formula & system & theory & remark & result \\
\hline
amorphous SiO2 of low density & one Cl2 molecule, at one cell's bottleneck, in a ring of 9 Si and 9 O atoms, centred 2.3 Å from the nearest atom of the undisturbed glass, closest contact Cl to O 2.68 Å & transition-state theory on r²SCAN+rVV10 & not checked against measurements; the glass is a bond-switching model; may hold only below about 10^3 Pa; uncertain by an order of magnitude or more; a real film may be far more permeable & base-10 logarithm of the gas permeability of that cell in mol/(m·s·Pa) at 25 °C in the dilute limit -30.3 \\
amorphous carbon hydrogenated to 36 at.% H (model composition C$_{96}$H$_{54}$) & one N2 molecule & transition-state theory on r²SCAN+rVV10 & not checked against measurements; the glass is a bond-switching model; for the intact gas, which may also react with the glass; uncertain by an order of magnitude or more; a real film may be far more permeable & 5-cell median of log₁₀ permeability at 25 °C in the dilute limit, with permeability in mol·m/(m²·s·Pa) -47.0; 5-cell median of log₁₀ permeability at 200 °C in the dilute limit, with permeability in mol·m/(m²·s·Pa) -35.3; 5-cell median of log₁₀ permeability at 400 °C in the dilute limit, with permeability in mol·m/(m²·s·Pa) -29.2 \\
a-SiC:H with 42 at.% H (modeled as Si$_{40}$C$_{44}$H$_{60}$) & one Ar atom, diffusion bottleneck in a single cell, its center 0.98 Å from the closest atom of the guest-free glass, closest contact d(Ar–H) = 2.23 Å & transition-state theory on r²SCAN+rVV10 & not checked against measurements; the glass is a bond-switching model; the top is approximate, as no saddle converged; uncertain by an order of magnitude or more; a real film may be far more permeable & base-10 logarithm of the gas permeability of that cell in mol/(m·s·Pa) at 25 °C in the dilute limit -57.3; base-10 logarithm of the gas permeability of that cell in mol/(m·s·Pa) at 200 °C in the dilute limit -41.4; base-10 logarithm of the gas permeability of that cell in mol/(m·s·Pa) at 400 °C in the dilute limit -33.4 \\
glassy ZrO$_{2}$ & one Kr atom & transition-state theory on PBE0-D3(BJ) on r²SCAN+rVV10 geometries & not checked against measurements; a learned potential made the glass; may be too low, as a cell with no path isn't counted; uncertain by an order of magnitude or more; a real film may be far more permeable; in some cells a lower path may be missing, or one of the path's saddles is unconfirmed, so the barrier may be too low & 4-cell median of log₁₀ permeability at 25 °C in the dilute limit, with permeability in mol·m/(m²·s·Pa) -115.4; 4-cell median of log₁₀ permeability at 200 °C in the dilute limit, with permeability in mol·m/(m²·s·Pa) -78.2; 4-cell median of log₁₀ permeability at 400 °C in the dilute limit, with permeability in mol·m/(m²·s·Pa) -59.3 \\
glassy AlN & one Ne atom, bottleneck of one cell, ring = 5 Al + 5 N, d(bottleneck center–nearest atom) = 1.32 Å in the unperturbed host, guest–host d$_{min}$ = 2.22 Å for Ne···N & transition-state theory on r²SCAN+rVV10 & not checked against measurements; a learned potential made the glass; bonds of the glass change; uncertain by an order of magnitude or more; a real film may be far more permeable & base-10 logarithm of the gas permeability of that cell in mol/(m·s·Pa) at 25 °C in the dilute limit -77.1; base-10 logarithm of the gas permeability of that cell in mol/(m·s·Pa) at 200 °C in the dilute limit -53.8; base-10 logarithm of the gas permeability of that cell in mol/(m·s·Pa) at 400 °C in the dilute limit -42.0 \\
Si$_{28}$B$_{6}$P$_{4}$O$_{75}$ glass (a borophosphosilicate with Si, B and P in the atomic proportions 14:3:2) & one NO molecule & transition-state theory on r²SCAN on r²SCAN+rVV10 geometries & not checked against measurements; the glass is a bond-switching model; the search can miss sites where the gas takes an electron or reacts; uncertain by an order of magnitude or more; a real film may be far more permeable & 5-cell median of log₁₀ permeability at 25 °C in the dilute limit, with permeability in mol·m/(m²·s·Pa) -28.5; 5-cell median of log₁₀ permeability at 200 °C in the dilute limit, with permeability in mol·m/(m²·s·Pa) -23.5; 5-cell median of log₁₀ permeability at 400 °C in the dilute limit, with permeability in mol·m/(m²·s·Pa) -20.9; 5-cell median of log₁₀ permeability at 900 °C in the dilute limit, with permeability in mol·m/(m²·s·Pa) -18.2 \\
fluorosilicate glass (SiOF) with 7 atomic percent fluorine (model composition Si$_{36}$F$_{8}$O$_{68}$) & one He atom, bottleneck of one cell, ring = 12 Si + 12 O, d(bottleneck center–nearest atom) = 2.53 Å in the unperturbed host, guest–host d$_{min}$ = 2.60 Å for He···O & transition-state theory on r²SCAN+rVV10 & not checked against measurements; the glass is a bond-switching model; uncertain by an order of magnitude or more; a real film may be far more permeable & base-10 logarithm of the gas permeability of that cell in mol/(m·s·Pa) at 25 °C in the dilute limit -13.2; base-10 logarithm of the gas permeability of that cell in mol/(m·s·Pa) at 200 °C in the dilute limit -12.9; base-10 logarithm of the gas permeability of that cell in mol/(m·s·Pa) at 400 °C in the dilute limit -12.7; base-10 logarithm of the gas permeability of that cell in mol/(m·s·Pa) at 900 °C in the dilute limit -12.5 \\
organosilicate glass (SiCOH) with two methyl groups to three Si (modelled as Si27C18O45H54) & one HCl molecule & transition-state theory on r²SCAN+rVV10 & not checked against measurements; the glass is a bond-switching model; uncertain by an order of magnitude or more; a real film may be far more permeable; in some cells one of the path's saddles is unconfirmed, so the barrier may be too low, or a lower path may be missing, or the top is approximate, as no saddle converged, or what the saddle joins is unconfirmed & 5-cell median of log₁₀ permeability at 200 °C in the dilute limit, with permeability in mol·m/(m²·s·Pa) -15.3; 5-cell median of log₁₀ permeability at 400 °C in the dilute limit, with permeability in mol·m/(m²·s·Pa) -15.0 \\
phosphosilicate glass (P/Si molar ratio 0.125, simulated as Si$_{32}$P$_{4}$O$_{74}$) & one H2 molecule, bottleneck of one cell, ring = 6 Si + 6 O, d(bottleneck center–nearest atom) = 2.15 Å in the unperturbed host, guest–host d$_{min}$ = 2.25 Å for H···O & transition-state theory on r²SCAN+rVV10 & not checked against measurements; the glass is a bond-switching model; uncertain by an order of magnitude or more; a real film may be far more permeable & base-10 logarithm of the gas permeability of that cell in mol/(m·s·Pa) at 25 °C in the dilute limit -22.3; base-10 logarithm of the gas permeability of that cell in mol/(m·s·Pa) at 200 °C in the dilute limit -19.0; base-10 logarithm of the gas permeability of that cell in mol/(m·s·Pa) at 400 °C in the dilute limit -17.4; base-10 logarithm of the gas permeability of that cell in mol/(m·s·Pa) at 900 °C in the dilute limit -15.5 \\
glassy Si$_{4}$O$_{5}$N$_{2}$ & one NO molecule & transition-state theory on r²SCAN on r²SCAN+rVV10 geometries & not checked against measurements; a learned potential made the glass; the search can miss sites where the gas takes an electron or reacts; uncertain by an order of magnitude or more; a real film may be far more permeable & 5-cell median of log₁₀ permeability at 25 °C in the dilute limit, with permeability in mol·m/(m²·s·Pa) -42.5; 5-cell median of log₁₀ permeability at 200 °C in the dilute limit, with permeability in mol·m/(m²·s·Pa) -32.5; 5-cell median of log₁₀ permeability at 400 °C in the dilute limit, with permeability in mol·m/(m²·s·Pa) -27.4; 5-cell median of log₁₀ permeability at 900 °C in the dilute limit, with permeability in mol·m/(m²·s·Pa) -22.2 \\
organosilicate glass (SiCOH) with one methyl group to each Si (modelled as Si22C22O33H66) & one HF molecule & transition-state theory on r²SCAN on r²SCAN+rVV10 geometries & not checked against measurements; the glass is a bond-switching model; may hold only below about 10^3 Pa; uncertain by an order of magnitude or more; a real film may be far more permeable; in some cells a lower path may be missing, or one of the path's saddles is unconfirmed, so the barrier may be too low, or the top is approximate, as no saddle converged & 5-cell median of log₁₀ permeability at 25 °C in the dilute limit, with permeability in mol·m/(m²·s·Pa) -14.6 \\
non-crystalline SiCN hydrogenated to 39 at.% H (cell formula Si$_{36}$N$_{22}$C$_{28}$H$_{54}$) & one NO molecule, one cell's bottleneck, 12 Si/5 C/7 N ring, center 1.37 Å from nearest pristine-glass atom, min. contact 2.02 Å (O–H) & transition-state theory on r²SCAN+rVV10 & not checked against measurements; the glass is a bond-switching model; the search can miss sites where the gas takes an electron or reacts; the top is approximate, as no saddle converged; uncertain by an order of magnitude or more; a real film may be far more permeable & base-10 logarithm of the gas permeability of that cell in mol/(m·s·Pa) at 25 °C in the dilute limit -33.8; base-10 logarithm of the gas permeability of that cell in mol/(m·s·Pa) at 200 °C in the dilute limit -27.1; base-10 logarithm of the gas permeability of that cell in mol/(m·s·Pa) at 400 °C in the dilute limit -23.7 \\
amorphous Ga2O3 & one H2 molecule & transition-state theory on r²SCAN+rVV10 & not checked against measurements; a learned potential made the glass; for the intact gas, which may also react with the glass; uncertain by an order of magnitude or more; a real film may be far more permeable & 5-cell median of log₁₀ permeability at 25 °C in the dilute limit, with permeability in mol·m/(m²·s·Pa) -46.1; 5-cell median of log₁₀ permeability at 200 °C in the dilute limit, with permeability in mol·m/(m²·s·Pa) -34.1; 5-cell median of log₁₀ permeability at 400 °C in the dilute limit, with permeability in mol·m/(m²·s·Pa) -28.0 \\
glassy MgSiO$_{3}$ & one H2 molecule, bottleneck geometry for a single cell: centre to nearest atom of the empty glass 1.81 Å, ring composition 4 Mg, 1 Si and 5 O, shortest guest–glass separation H···O 1.87 Å & transition-state theory on r²SCAN+rVV10 & not checked against measurements; a learned potential made the glass; bonds of the glass change; counted from a lower form of the glass; uncertain by an order of magnitude or more; a real film may be far more permeable & base-10 logarithm of the gas permeability of that cell in mol/(m·s·Pa) at 25 °C in the dilute limit -31.7; base-10 logarithm of the gas permeability of that cell in mol/(m·s·Pa) at 200 °C in the dilute limit -25.0; base-10 logarithm of the gas permeability of that cell in mol/(m·s·Pa) at 400 °C in the dilute limit -21.7; base-10 logarithm of the gas permeability of that cell in mol/(m·s·Pa) at 900 °C in the dilute limit -18.2 \\
glassy HfSiO$_{4}$ & one H2O molecule, diffusion bottleneck in a single cell, its center 1.93 Å from the closest atom of the guest-free glass, closest contact d(H–O) = 1.71 Å & transition-state theory on r²SCAN+rVV10 & not checked against measurements; a learned potential made the glass; may hold only below about 10^-9 Pa; for the intact gas, which may also react with the glass; the gas only turns or shifts at the saddle; the barrier is only a lower bound for its path; uncertain by an order of magnitude or more; a real film may be far more permeable & base-10 logarithm of the gas permeability of that cell in mol/(m·s·Pa) at 25 °C in the dilute limit -28.4 \\
glassy Al$_{2}$SiO$_{5}$ & one H2 molecule & transition-state theory on r²SCAN+rVV10 & not checked against measurements; a learned potential made the glass; uncertain by an order of magnitude or more; a real film may be far more permeable & 5-cell median of log₁₀ permeability at 25 °C in the dilute limit, with permeability in mol·m/(m²·s·Pa) -37.0; 5-cell median of log₁₀ permeability at 200 °C in the dilute limit, with permeability in mol·m/(m²·s·Pa) -28.3; 5-cell median of log₁₀ permeability at 400 °C in the dilute limit, with permeability in mol·m/(m²·s·Pa) -23.8; 5-cell median of log₁₀ permeability at 900 °C in the dilute limit, with permeability in mol·m/(m²·s·Pa) -19.2 \\
hydrogenated amorphous silicon carbonitride (SiCN:H) with 21% H (modelled as Si46N32C26H28) & one HCl molecule & transition-state theory on rev-vdW-DF2 on r²SCAN+rVV10 geometries & not checked against measurements; the glass is a bond-switching model; may hold only below about 10^2 Pa; for the intact gas, which may also react with the glass; may be too low, as a cell with no path isn't counted; uncertain by an order of magnitude or more; a real film may be far more permeable & log10 of the permeability in mol/(m s Pa) (dilute gas, 25 °C, median from one cell) -31.1 \\
organosilicate glass (SiCOH) with CH2 as a quarter of its bridges (modelled as Si32C16O48H32) & one CO molecule & transition-state theory on r²SCAN on r²SCAN+rVV10 geometries & not checked against measurements; the glass is a bond-switching model; uncertain by an order of magnitude or more; a real film may be far more permeable; in some cells the top is approximate, as no saddle converged & 5-cell median of log₁₀ permeability at 25 °C in the dilute limit, with permeability in mol·m/(m²·s·Pa) -28.2; 5-cell median of log₁₀ permeability at 200 °C in the dilute limit, with permeability in mol·m/(m²·s·Pa) -23.3; 5-cell median of log₁₀ permeability at 400 °C in the dilute limit, with permeability in mol·m/(m²·s·Pa) -20.7 \\
glassy GeS$_{2}$ & one Ar atom & transition-state theory on r²SCAN on r²SCAN+rVV10 geometries & not checked against measurements; a learned potential made the glass; uncertain by an order of magnitude or more; a real film may be far more permeable; in some cells the top is approximate, as no saddle converged, or what the saddle joins is unconfirmed, or the barrier is only a lower bound for its path & 5-cell median of log₁₀ permeability at 25 °C in the dilute limit, with permeability in mol·m/(m²·s·Pa) -27.3; 5-cell median of log₁₀ permeability at 200 °C in the dilute limit, with permeability in mol·m/(m²·s·Pa) -22.3; 5-cell median of log₁₀ permeability at 400 °C in the dilute limit, with permeability in mol·m/(m²·s·Pa) -19.7 \\
glassy TiO$_{2}$ & one H2O molecule & transition-state theory on r²SCAN+rVV10 & not checked against measurements; a learned potential made the glass; for the intact gas, which may also react with the glass; uncertain by an order of magnitude or more; a real film may be far more permeable; in some cells the gas reacts beyond the saddle, or a lower path may be missing, or the gas only turns or shifts at the saddle & 5-cell median of log₁₀ permeability at 200 °C in the dilute limit, with permeability in mol·m/(m²·s·Pa) -32.0; 5-cell median of log₁₀ permeability at 400 °C in the dilute limit, with permeability in mol·m/(m²·s·Pa) -27.3 \\
organosilicate glass (SiCOH) with one methyl group to three Si (modelled as Si30C10O55H30) & one triplet O2 molecule & transition-state theory on r²SCAN+rVV10 & not checked against measurements; the glass is a bond-switching model; the search can miss sites where the gas takes an electron or reacts; uncertain by an order of magnitude or more; a real film may be far more permeable; in some cells what the saddle joins is unconfirmed, or the top is approximate, as no saddle converged & 5-cell median of log₁₀ permeability at 25 °C in the dilute limit, with permeability in mol·m/(m²·s·Pa) -19.6; 5-cell median of log₁₀ permeability at 200 °C in the dilute limit, with permeability in mol·m/(m²·s·Pa) -17.7; 5-cell median of log₁₀ permeability at 400 °C in the dilute limit, with permeability in mol·m/(m²·s·Pa) -16.7 \\
amorphous SiO2 with one OH group to six Si (modelled as Si36O75H6) & one HF molecule, at one cell's bottleneck, in a ring of 9 Si and 9 O atoms, centred 2.17 Å from the nearest atom of the undisturbed glass, closest contact H to O 1.73 Å & transition-state theory on r²SCAN+rVV10 & not checked against measurements; the glass is a bond-switching model; may hold only below about 10^1 Pa; uncertain by an order of magnitude or more; a real film may be far more permeable & base-10 logarithm of the gas permeability of that cell in mol/(m·s·Pa) at 25 °C in the dilute limit -13.0 \\
glassy Zr$_{2}$Al$_{2}$O$_{7}$ & one He atom, bottleneck geometry for a single cell: centre to nearest atom of the empty glass 1.61 Å, ring composition 2 Al, 2 Zr and 4 O, shortest guest–glass separation He···O 2.04 Å & transition-state theory on r²SCAN+rVV10 & not checked against measurements; a learned potential made the glass; bonds of the glass change; uncertain by an order of magnitude or more; a real film may be far more permeable & base-10 logarithm of the gas permeability of that cell in mol/(m·s·Pa) at 25 °C in the dilute limit -49.8; base-10 logarithm of the gas permeability of that cell in mol/(m·s·Pa) at 200 °C in the dilute limit -36.4; base-10 logarithm of the gas permeability of that cell in mol/(m·s·Pa) at 400 °C in the dilute limit -29.6 \\
glassy Si$_{2}$N$_{2}$O & one He atom, bottleneck geometry for a single cell: centre to nearest atom of the empty glass 1.88 Å, ring composition 6 Si, 4 N and 2 O, shortest guest–glass separation He···O 2.02 Å & transition-state theory on r²SCAN+rVV10 & not checked against measurements; a learned potential made the glass; uncertain by an order of magnitude or more; a real film may be far more permeable & base-10 logarithm of the gas permeability of that cell in mol/(m·s·Pa) at 25 °C in the dilute limit -34.2; base-10 logarithm of the gas permeability of that cell in mol/(m·s·Pa) at 200 °C in the dilute limit -26.6; base-10 logarithm of the gas permeability of that cell in mol/(m·s·Pa) at 400 °C in the dilute limit -22.7; base-10 logarithm of the gas permeability of that cell in mol/(m·s·Pa) at 900 °C in the dilute limit -18.8 \\